Simulation summary

At the r²SCAN ΔSCF on r²SCAN+rVV10 geometries level, a C atom (in C6H14NSi; bonded to 3 H and C; one of 4 alike) of reacted SiH3(NiPr2) (split into C6H14NSi (on Rh) and 3 × H (on Rh)) on Rh(111) (clean surface) (1.01 nm⁻² coverage) (remark: not checked against measurements; other products may be lower) shows an initial-state component of the C 1s binding-energy shift with respect to C bonded to 3 H and another C in the free SiH3(NiPr2) molecule (vacuum-referenced by adding the adsorbate-free surface's work function) of 0.95 eV.
According to r²SCAN+rVV10//rev-vdW-DF2, CH3CH* → CH3C* + H* on W(110) (remark: not checked against measurements) has a ΔE of reaction with adsorbates at infinite separation of -1.07 eV.